Calculations on LaAcBa2O4I2 (Pm, no. 6) (Amm2-ordered, unlike-pair fraction 71%) with MACE-MPA-0 (machine-learned potential) yield a configurational energy relative to the ordered Amm2 structure containing 53% unlike pairs of 11.39 meV per atom.